First-principles data

Crystal & Symmetry & Functional & Result & expt. \\
\hline
PbZn2O4 & Cmmm & r²SCAN & E$_{form}$ -1.13 eV/atom & - \\
Ni$_{2}$O(OH)$_{3}$ & Cm & r2SCAN+rVV10 & crystallographic density D$_{x}$ 4.48 g cm⁻³; formation energy with respect to competing phases 41 meV per atom; cohesive energy per atom 4.22 eV/atom; electronic DOS g(E$_{F}$) 0.20 per eV per atom & - \\
GdAuSc2O4 & P4/mmm & GGA-PBE & crystallographic density D$_{x}$ 6.80 g cm⁻³; formation energy with respect to competing phases 264 meV per atom; cohesive energy per atom 6.22 eV/atom; electronic DOS g(E$_{F}$) 0.06 per eV per atom & - \\
LiSr$_{2}$Mn$_{2}$Sb$_{4}$ & P4mm & r²SCAN & magnetization M 0.00 Bohr magnetons per atom & - \\
ordered Ta$_{0.5}$Nb$_{0.5}$Tc & Fm$\bar{3}$m & r²SCAN & magnetization M 0.00 Bohr magnetons per atom & - \\
RbSc$_{2}$F$_{7}$ & Cmmm & r2SCAN+rVV10 & magnetization M 0.00 Bohr magnetons per atom & - \\
Rb$_{8}$EuTe$_{5}$ & I$\bar{4}$ & GGA-PBE & magnetization M 0.50 Bohr magnetons per atom & - \\
LiI & Fm-3m & GGA-PBE & shear elastic modulus 12.4 GPa; tensile modulus 31 GPa & shear modulus = 10.89 GPa (rock salt, single crystal, 295 K, Hill average of single-crystal constants, ultrasonic pulse), Young's modulus = 27.45 GPa (NaCl structure, polycrystal, 298 K, Voigt-Reuss-Hill average of single-crystal constants, from single-crystal elastic constants) \\
thallium(I) hexafluoroarsenate & R$\bar{3}$m & r²SCAN & E$_{form}$ -2.33 eV/atom & - \\
NiCoFe$_{2}$Se$_{8}$ & P2 & r2SCAN+rVV10 & crystallographic density D$_{x}$ 7.00 g cm⁻³; formation energy with respect to competing phases 22 meV per atom; cohesive energy per atom 3.77 eV/atom; electronic DOS g(E$_{F}$) 0.17 per eV per atom & - \\
Ba2SrY4O9 & R3 & r²SCAN & E$_{form}$ -3.48 eV/atom & - \\
La$_{4}$Ti$_{3}$O$_{12}$ & R$\bar{3}$ & r²SCAN & bulk elastic modulus 165 GPa & - \\